According to r²SCAN+rVV10, the (10-10) surface of TiNbNi2Zn2 (space group P-3m1) (14.7 Å film) has a surface energy σ of 2.78 J m-2.
At the DSH level, neutral Li at an interstitial site in trigonal CsF6LaPb (space group P3, No. 143) (27-atom supercell) (remark: doubtful: a hybrid seldom loses a moment, so this one has probably kept a false state from its start) shows a calculated max. energy gap near EF of 5.839 eV, a calculated E_gap (HOMO-LUMO) of 0.000 eV, a cell spin magnetic moment of 0.000 Bohr magnetons and a largest atomic spin magnetic moment of 0.000 Bohr magnetons.
At the r²SCAN level, S substituting for N (site 1 of 3) in hexagonal N3Nb2Zr (space group P-6m2, No. 187) (1 of 24 replaced) shows an energy of substitution of 2.97 eV.
At the MACE-MPA-0 (machine-learned potential) level, ZrTaRu (space group I4mm) (remark: without LO-TO splitting) shows a highest Γ-point phonon frequency of 215 cm^-1.
At the r²SCAN+D3(BJ)-ATM level, P substituting for S in Na2HSI (space group P21/m) (1 in 8) shows a cell spin magnetic moment of 1 Bohr magnetons.
At the GGA-PBEsol level, P substituting for N in tetragonal LaNRh2Si2 (space group I4/mmm, No. 139) (1 of 5 replaced) shows a DOS within ~0.4 eV of EF of 0.399 states/eV per atom.
At the GGA-PBEsol level, orthorhombic BiCu4Sn3 (space group Pmm2, No. 25) shows a bulk modulus K of 89 GPa.
At the rVV10 level, an atomically thin sheet of monoclinic Br6Ca2Hg (space group C2/m, No. 12) (3 monolayers) shows a conduction-band effective mass of 0.42 m_e.
At the TM level, Pb substituting for Ga (site 3 of 4) in triclinic Al4Ga4NP7 (space group P1, No. 1) (1 of 8 replaced) (remark: doubtful: the moment doesn't fit the electron count, so bands are partly filled on this k-mesh) shows a cell spin magnetic moment of 0.556 Bohr magnetons and a largest atomic spin magnetic moment of 0.100 Bohr magnetons.
According to GGA-PBEsol, monoclinic Ga2O7Si2 (space group P2_1/c, No. 14) has a min. optical phonon freq. at Γ (imag. as negative) of 96.40 cm^-1.
According to OFR2, Cu substituting for In in D019 InTi3 (space group P6_3/mmc, No. 194) (25% Cu substitution) has a DOS within ~0.4 eV of EF of 1.345 states/eV per atom.
According to GGA-PBEsol, a neutral Cr vacancy in CrRu2Co (space group P4/mmm) (32-atom cell, from the pure elements) has a formation energy of 2.45 eV.
According to HSE06, tetragonal CoGeMg (100) (space group P4/nmm, No. 129) (5.8 Å thick film) has a calculated electronic band gap of 0.00 eV.
According to vdW-DF-cx, the (010) surface of Ba3CuIn (space group C2/m) (8.6 Å film) has a DOS within ~0.2 eV of EF of 0.871 states/eV per atom.
At the r²SCAN level, Mo substituting for Cd in chalcopyrite As2CdSi (25% Mo substitution) shows a unit cell dimension a of 5.812 Å, a c-axis lattice parameter of 11.15 Å, a ⟨dNN⟩ (dopant site, 4-fold coordination) of 2.460 Å and a ΔV_atom/V_atom of -1.747 %.
At the LDA level, monoclinic AlAs5Ga4 (010) (space group Cm, No. 8) (6.0 Å thick film) shows a CBM depth below vacuum of 4.95 eV.